DFT results

Crystal & Symmetry & Method & ρ_ph(300 K) along the most conductive axis [μΩ cm] & Maximum-to-minimum directional resistivity ratio & Ziman resistivity ρ_e-ph at T = 77 K (r²SCAN) [μΩ cm] & Temperature coefficient of the phonon-limited resistivity at 300 K in r2SCAN [% per K] & Drude mean free time of electrons at 300 K from the r2SCAN functional [fs] & Unscreened plasma frequency ω_p from the r²SCAN functional [eV] \\
\hline
Mg2Pd5Zn3 & P4/mmm, No. 123 & r2SCAN & 4.48 & 1.15 & 0.89 & 0.355 & 23.2 & 6.57 \\
La2Al2I & P63/mmc & r2SCAN & 23.05 & 10.16 & 6.01 & 0.36 & 18.0 & 2.87 \\